DFT results

## Be2HgZnTe4 in P3m1, (11-20) surface, 10.4 Å film
HISS results
theoretical smallest direct gap: 2.466 eV

## La₂NiPtO₆ in C2/m, Fe_Ni, 1 in 4
DFT-r2SCAN results
remark: not the ground state
lattice constant a: 9.731 Å
lattice constant b: 5.523 Å
lattice constant c: 5.668 Å
mean distance from the doped site to its 6 nearest neighbours: 2.020 Å
change in volume per atom: 0.500 %

## Sc₆ZnAl₅ in Cmmm, V_Sc⁰ (14-fold site), 36-atom cell
HISS results
density of states within about 0.4 eV of the Fermi level: 0.365 states/eV per atom

## Rh₄MnNiSe₁₂ in P-1
DFT-PBEsol results
magnetic moment: 0.05 μB/atom

## Hf2Fe3Sn in P63/mmc, neutral Sn-on-Hf antisite, 36-atom cell, from the pure elements
MS-PBEl results
remark: doubtful: it includes the strain energy of another functional's geometry
formation energy: 0.89 eV

## (1 0 0)-oriented In₂Ga₂BAs₅ surface in I-4m2, 7.9 Å film
DFT-r2SCAN results
ionization potential: 4.70 eV

## Ti₃PtO in I4/mcm
r2SCAN+rVV10 results
density of states within about 0.4 eV of the Fermi level: 0.890 states/eV per atom

## (1 0 1)-oriented YB₂C₂ surface in I4/mcm, 10.6 Å film
DFT-HSE06 results
work function: 2.98 eV